Simulation summary

Pt2SSeTe2 (P3m1) by r²SCAN (remark: doubtful: it includes the strain energy of another functional's geometry) -> E_form -0.35 eV atom⁻¹
WSeTe, nanosheet, two layers, turned 180°, Te over Se by HSE06@PBE (remark: doubtful) -> IP 5.44 eV
monoclinic TaNbPSbS2 (Cm), 1 + 1 superlattice by PET-OMAD-S (machine-learned potential) -> average volume per atom 18.6 Å³/atom
monoclinic CdHg2Zn3Se6 (Cm) by r²SCAN -> mean Se–neighbor distance (4 nearest neighbors) 2.567 angstrom
HfZrN2 (C2/m) by PET-OMAD-S (machine-learned potential) -> E_form -1.96 eV atom⁻¹
hexagonal SnSb (tin antimonide) (P6/mmm), 3 + 3 superlattice by TPSS -> density of states N(E) averaged over approximately EF ± 0.4 eV 0.543 states/eV per atom
orthorhombic Hf2PtAl (Pmmm) by LAK -> density of states N(E) averaged over approximately EF ± 0.4 eV 0.713 states/eV per atom
orthorhombic BaSrO4 (Amm2), 1 + 1 superlattice by GGA-PBEsol -> mass per unit volume 4.181 g/cc, avg. NN distance rNN 1.837 angstrom, unit-cell parameter a 5.051 angstrom, lattice parameter b 5.712 angstrom, unit cell dimension c 7.954 angstrom, mean Sr–neighbor distance (8 nearest neighbors) 2.607 angstrom